DFT results

Pt₃Te₂ (R32, no. 155) | HSE06 hybrid DFT | theoretical band-gap energy 0.00 eV
CaAl₂Te₄ (I422, no. 97), ε_biax = +1% in the (110) plane | LMBJ | theoretical band-gap energy 1.82 eV
GeH₃Cl (Cmc2₁, no. 36), at a pressure of 2 GPa | r2SCAN+D3(BJ)-ATM | theoretical band-gap energy 5.07 eV
Cd₂Sn₂S₃Te (Cm, no. 8) | DFT-LDA | theoretical band-gap energy 0.00 eV
Ag₂MgSnSTe₃ (Cc, no. 9) | HSE06 hybrid DFT | theoretical band-gap energy 0.86 eV
AlCu₁₁ (C2/m, no. 12) | GGA-PBEsol | theoretical band-gap energy 0.00 eV
Bi3AlO6 (R3), at 9 GPa | B3LYP | theoretical band-gap energy 3.35 eV
rock-salt InP (Fm-3m), -1.5% biaxial strain in the (001) plane | HSE06 hybrid DFT | theoretical band-gap energy 0.00 eV; vs experiment: unstrained InP (cubic (-43m), F-43m): band gap = 1.35 eV
Ga4Al4Se7S (P3m1) | r2SCAN+rVV10 | theoretical band-gap energy 1.50 eV
In₅Al₃P₄Sb₄ (R3m, no. 160), in the unit cell of In₅Al₃As₄Sb₄ | HSE03 | theoretical band-gap energy 0.00 eV
Mg₄Sn₃S₇ (Imm2, no. 44), at a pressure of 1 GPa | HSE06 hybrid DFT | theoretical band-gap energy 0.57 eV
Ga₃Al₃P₄N₂ (P3m1, no. 156) | PBE0 | theoretical band-gap energy 1.39 eV
V5Te4 (I4/m), at 6 GPa | GGA-PBEsol | theoretical band-gap energy 0.00 eV
Al₅NAs₂P₂ (R3m, no. 160) | N12 (remark: doubtful: the gap is so narrow that the bands may be crossed or inverted) | theoretical band-gap energy 0.07 eV
ordered ZrS₀.₂Se₁.₈ (P3m1, no. 156), -3% biaxial strain parallel to (0001), zero out-of-plane strain | HSE06+D3 | theoretical band-gap energy 0.49 eV
CsLaAs (Imm2, no. 44) | GGA-PBEsol | theoretical band-gap energy 0.00 eV
Ta₄ReTe₁₀ (Cm, no. 8), ε_biax = +1% in the (001) plane | HISS | theoretical band-gap energy 0.00 eV
YInN₂ (C2/m, no. 12) | HSE06 hybrid DFT | theoretical band-gap energy 2.20 eV
SrMg₂Sb₂O₈ (P3̄, no. 147), in the unit cell of SrMg₂P₂O₈ | HSE06 hybrid DFT | theoretical band-gap energy 4.64 eV
L10 TiIr | HSE12s+SOC | theoretical band-gap energy 0.00 eV; vs experiment: TiIr (phase not stated): band gap = 0 eV (a metal, no gap)
BTe3O3F15 (P63/m), +1.5% biaxial strain in the (0001) plane | evGW0@r2SCAN | theoretical band-gap energy 9.69 eV
SrCo₃ (R3̄m, no. 166), in the unit cell of SrCu₃ | HSE12s | theoretical band-gap energy 0.00 eV
Sc₆LuGaO (F4̄3m, no. 216) | HSE06 hybrid DFT | theoretical band-gap energy 0.00 eV
C₆H₈N₁₀O₁₀ (P1̄, no. 2), at a pressure of 1.5 GPa | HISS | theoretical band-gap energy 3.80 eV